Simulation summary

TiRuRhIn in F$\bar{4}$3m
functional: GGA-PBEsol
ħω_p (directional average): 1.746 eV
ρ$_{0λ}$ averaged over transport directions: 65.64 10⁻¹⁶ Ω m²
VRH Poisson's ratio: 0.304
longitudinal acoustic velocity (polycrystalline average): 5.777 km s⁻¹
transverse elastic wave velocity in the polycrystal: 3.065 km s⁻¹
Θ$_{D}$ (elastic): 412.4 K

ZrOHI in R-3m, at 2 GPa
functional: r2SCAN+D3(BJ)-ATM
calculated bandgap: 2.40 eV

TiNbGe in I4/mmm, at the lattice parameters of TiVGe
functional: OFR2
DOS within ~0.2 eV of E$_{F}$: 0.457 states/eV per atom

Ta$_{2}$MoWS$_{8}$ in P1
functional: rVV10
bulk elastic modulus: 57 GPa

LaLuAg$_{2}$Cu$_{2}$Zn$_{6}$ in Imm2, (010)-plane biaxial strain: -0.8%
functional: HSE
DOS within ~0.4 eV of E$_{F}$: 0.386 states/eV per atom
E$_{strained}$ − E$_{unstrained}$: 1.147 meV atom⁻¹
average in-plane stress (σ$_{xx}$ + σ$_{yy}$)/2 (tensile > 0): -1.285 GPa

MgAl$_{2}$HfO$_{6}$ in R3
functional: SevenNet-l3i5 (machine-learned potential)
lowest optical-branch frequency at the BZ center (negative for an imaginary mode): 189.2 cm⁻¹

Na$_{2}$PtI$_{4}$Br$_{2}$ in P$\bar{1}$
functional: HSE06+D3(BJ)
calculated bandgap: 1.67 eV

Mn$_{3}$HgSe$_{2}$Te$_{2}$ in P3m1
functional: GGA-PBEsol
remark: not the ground state
volume: 28.2 Å³/atom

Ta$_{3}$Cr in P4/mmm
functional: GGA-PBEsol
lowest optical-branch frequency at the BZ center (negative for an imaginary mode): 93.62 cm⁻¹

La$_{6}$InAgZn$_{4}$ in I4/mmm, uniaxial strain ∥ [001]: -1.2%
functional: r²SCAN
length of lattice vector a: 5.387 angstrom
lattice parameter c: 22.64 angstrom
mass per unit volume: 6.659 g/cm^3
mean nearest-neighbour distance: 3.266 angstrom
shortest Ag–X distance (X in the first shell): 3.377 angstrom
largest Ag–ligand distance in the first coordination shell: 3.848 angstrom

LaCoSi$_{3}$ in I4mm
functional: PBEsol+DMFT
largest screened d-shell local moment in the paramagnetic phase: 0.061 μB
largest instantaneous d-electron local moment: 1.339 μB
quasiparticle mass renormalization: 1.101

MgZnCuInS4 in I-4, +6.75% shear strain between [001] and [110]
functional: vdW-DF-cx+U
calculated E$_{g}$ (direct): 1.441 eV

Hf$_{5}$Al in Cmmm
functional: GGA-PBEsol
Θ$_{D}$ (elastic): 242.4 K

manganese titanate-I
functional: r²SCAN
calculated bandgap: 1.91 eV

KNaPbHgCl6 in R3
functional: LDA
remark: doubtful: it includes the strain energy of another functional's geometry
enthalpy of formation: -1.41 eV per atom

Pb5SSe3Te in I4mm
functional: GFN1-xTB (tight binding)
lowest optical-branch frequency at the BZ center (negative for an imaginary mode): -68.07 cm⁻¹